Computed values

formula & case & theory & remark & internuclear distance of the oxygen-yttrium bond [angstrom] & oxygen–molybdenum bond distance to the adsorbate [angstrom] \\
\hline
hydroxylated bixbyite Y2O3(111), with 3.1 bridging OH per nm² & surface O atom (bonded to Y, and to Mo of the adsorbate; 1.0 Å above the adsorbate-free surface's top heavy atom) beside the adsorbed product of the step O-H* + MoO2Cl2 → O-MoO2Cl* + HCl, coverage 0.52 per nm² & r2SCAN+rVV10 & the product may have lower forms & 2.40 & 1.74 \\